Computed values

Crystal; Symmetry; System; Method; Remark; Result
lone Cu adatom on an Ru-doped Cu(111) surface (1/4 of top-layer sites substituted); -; -; transition-state theory on r2SCAN+rVV10 with PBEsol's prefactor; "not checked against measurements; the slab's magnetism may be an artefact; the added element's arrangement is assumed"; hop frequency per pathway in the easiest direction at 25 °C 9.7e+10 s⁻¹
lone Cu atom on free-standing graphene with a 4-vacancy cluster comprising one C site and its three adjacent sites; -; at the site where it adsorbs; r2SCAN+rVV10; -; "Bader partial charge of copper 0.75 e; shortest Cu-C distance 1.85 Å"
silyl-transfer reaction SiCl(CH3)3 + Si2H6 → CH3SiCl(CH3)SiH3 + SiH3CH3 in the gas phase; -; -; r2SCAN-D4//ωB97X-D3(BJ); not checked against measurements; ΔrH(298 K) 15.9 kJ mol⁻¹
P21/c monoclinic phase of HfO2 with Gd dopants on 12.5% of cation sites and Nb co-dopants on 12.5%; -; fully relaxed Hf24Gd4Nb4O64 supercell, one special quasi-random structure; r2SCAN+rVV10; not checked against measurements; total energy difference with respect to the polar Pca2_1 polymorph -17.0 meV per formula unit
TiN(001)/m-HfO2(010)/TiN(001) (+7.5 O/nm²); -; "O atom (bonded to 1 Si at 1.73 Å and 3 Hf at 2.26 to 2.27 Å; bonded to the added Si; 4.4 Å into the monoclinic HfO2(010) from the electrode's outer plane) at Si on Hf's site (3.4 Å into the monoclinic HfO2(010) from the electrode's outer plane) in a stack"; r2SCAN ΔSCF; "atoms' shifts narrowly missed their lab check; one small model of the interface; the oxide's binding energies are probably too high"; BE(O 1s) from the Fermi level after calibration against a single measured line 531.74 eV
Al3Ti (titanium trialuminide); No. 139; random distribution of Al on the Ti sublattice, D0₂₂ structure, 6.2 defects per 100 lattice sites, i.e. 25% of the Ti sublattice, static lattice, directionally averaged; r2SCAN + Kubo-Greenwood on PBEsol geometries; not checked against measurements; "residual electrical resistivity 110 μΩ-cm; residual resistivity per unit defect concentration 18 μΩ cm per % of sites"
pristine (-111) facet of m-HfO2; -; "surface O atom (bonded to 3 Hf, and to Hf of the adsorbate; 0.2 Å below the adsorbate-free surface's top heavy atom) beside the adsorbed product of the step HfCl4 → HfCl3* + Cl*, areal coverage of 0.76 per square nanometer"; r2SCAN+rVV10; the product may have lower forms; "shortest O–Hf bond length 2.18 Å; d_max(O–Hf) 2.52 Å; length of the O-Hf bond to the adsorbed species 2.04 Å"
M-phase (P21/c) ZrO2 (-101) film with 5 layers of metal ions and vacuum on both sides; -; clean surface; r2SCAN+rVV10; not checked against measurements; "effective coordination number in cation layer 1 from the surface, averaged over both faces 4.8; effective coordination number in cation layer 2 from the surface, averaged over both faces 6.8; effective coordination number in cation layer 3 from the surface, averaged over both faces 6.9"
quartz (silica); No. 154; arsenic incorporated on the silicon sublattice, spin state with total moment 0 μB for defect charge +1 and 1 μB for defect charge 0; DD-r2SCAN; one charge is never the lowest (negative U); "configuration coordinate displacement ΔQ for the +1/0 transition 5.40 amu^½ Å; largest atomic displacement between the +1 and 0 charge states 0.57 Å"
reaction AlH3* + ScBr3* → AlH3Br* + ScBr2* on the Al/Sc-terminated Al3Sc(111) surface; -; -; r2SCAN+rVV10//rev-vdW-DF2; "the same calculation in rev-vdW-DF2 missed its lab check; the saddle is only one stage's, and another may be higher; DFT didn't follow the whole path; the top lies below the separated reactants or products"; ETS − EIS, with the reactants adsorbed separately as the initial state 0.56 eV
a shorted capacitor of tetragonal (P4mm) PbTiO3 (001) between V(001) electrodes; -; 16 cation planes thick, ending in TiO2 below and PbO above, bcc V strained to fit the film, abrupt single-domain model, at the top electrode; PBEsol with a finer k-mesh on r2SCAN+rVV10 geometries; "the same calculation in r2SCAN+rVV10 missed its lab check; the electrode is strained by up to 7.9%; carriers spilled into the film in r2SCAN+rVV10, so barriers and fields reflect a pinned band edge, not the interface; sensitive to the k-mesh; includes any change in the interface's bonding"; ferroelectric modulation of the electron barrier height (polarisation away from minus towards the electrode) 0.02 eV
MoO2Cl2* → MoOCl2* + O* on Mo(110) precovered with 5.3 H/nm²; -; lateral cell area: 1.12 nm²; r2SCAN+rVV10//rev-vdW-DF2; the same calculation in rev-vdW-DF2 missed its lab check on clean surfaces' barriers; "ETS − E(gas-phase reactant) -5.13 eV; transition-state destabilization relative to the clean surface, both energies referenced to the gas (positive = less stable) 0.08 eV"
HF/diamond(100)-(2×1) with one H on every dimer atom; -; adsorbed without dissociation, 0.99/nm²; r2SCAN+rVV10; -; "adsorbate charge state from Bader charge analysis (net charge, electron gain negative) -0.03 e; VL shift upon adsorption 0.54 eV"
4H-SiC(11-20)/SiO2 interface structure; -; "Si atom (bonded to 4 C at 1.83 to 1.89 Å; 2.7 Å from the defect's centre; 5.0 Å into the 4H-SiC from the interface) at interstitial C (charge +2; 7.3 Å into the 4H-SiC from the interface) in a stack"; r2SCAN ΔSCF on HSE06 geometries; "atoms' shifts narrowly missed their lab check; one small model of the interface; the frozen core made Si's shifts 12% too large in test molecules"; Si 2p core-level shift relative to the same atom in the defect-free structure 1.20 eV
adsorbed Si2Cl6 on the NH-terminated TiN(111) surface, with NH groups occupying all of the next N positions; -; adsorbed without dissociation, 1.08/nm²; vdW-DF2; "not checked against measurements; an idealized termination"; ΔE_ads (negative means binding) -0.51 eV
bare Cu2O(111); -; ordered monolayer of C6H6O (R-OH → RO* + H*, R = phenyl, H* on a surface anion), 4.84 molecules per nm², 3 per cell; rev-vdW-DF2; "not checked against measurements; a non-stoichiometric surface may be more stable; not every molecule is bonded to the surface; protons moved, so the layer isn't quite the equation's product; includes a rearrangement of the surface"; "monolayer formation energy per molecule from the uncoated substrate and the vapor (negative values favorable) -1.20 eV; reaction energy per unit area relative to the uncoated surface and gas-phase molecules (negative = favorable) -5.8 eV/nm²"
isolated neutral C–I atom pair; -; zero of energy at infinitely separated atoms, lowest electronic state obtained; scalar-relativistic Hartree-Fock; not checked against measurements; "E_int at R = 1.1 Å 44.67 eV; E_int at R = 1.2 Å 28.19 eV; E_int at R = 1.3 Å 17.10 eV; E_int at R = 1.4 Å 9.909 eV; E_int at R = 1.5 Å 5.329 eV; E_int at R = 1.6 Å 2.470 eV"
MoSi2 (molybdenum disilicide); No. 139; freestanding 0.68-nm-thick (110)-oriented thin film, 3 atomic layers thick, top surface covered by an ordered nitrogen overlayer at 5.6 atoms nm⁻²; r²SCAN; not checked against measurements; [E(slab + n N) − E(slab) − (n/2) E(N2)]/n without ZPE -0.70 eV
bond scission of adsorbed CH2CCHCH that gives CH2CCHC* and H* on iridium (111); -; -; harmonic transition-state theory on RPBE//rev-vdW-DF2; -; "log10(k1/s⁻¹), forward step, T = 200 °C 8.6; log10(k1/s⁻¹), forward step, T = 300 °C 9.3; log10(k1/s⁻¹), forward step, T = 400 °C 9.9; log10 of the reverse reaction rate per site in s⁻¹ at unit coverages and 300 °C 8.8"
Ru7B3; No. 186; r2SCAN lattice parameters and atomic positions; r2SCAN with spin–orbit coupling + Boltzmann transport with a constant mean free path; the same calculation in r2SCAN missed its lab check; "low-field Hall coefficient R0 for H ∥ a at T = 295 K 1.33 ×10⁻¹⁰ m³/C; weak-field ordinary Hall constant at 295 K for a c-axis field (positive if hole-like) 4.05 ×10⁻¹⁰ m³/C; directional mean of the ordinary Hall coefficient for ωcτ ≪ 1 at 295 K (RH < 0 for electrons) 2.24 ×10⁻¹⁰ m³/C"
the gas-phase dissociative ionization e⁻ + MoCp2Cl2 → MoCpCl2 + Cp⁺ + 2 e⁻; -; -; B2GP-PLYP-D3(BJ)//ωB97X-D3(BJ); not checked against measurements; thermochemical reaction threshold ΔE(0 K) 11.32 eV
alpha-GeTe; R3m; interstitial C; HSE; -; nearest-neighbor C-Ge distance (charge state -2) 2.02 Å
anion fragmentation (WO2(NH2)⁻ → WO2 + NH2⁻, gas phase); -; -; ωB97M-V//ωB97X-D3(BJ); "not checked against measurements; spin-contaminated"; ΔE of dissociation at 0 K 5.89 eV
TiBr4/β-Si3N4(0001) with 6.0 NH2 and 6.0 NH per nm²; -; adsorbed without dissociation, 0.67/nm²; ωB97M-V//r2SCAN+rVV10; not checked against measurements; ΔE_ads (negative means binding) -0.93 eV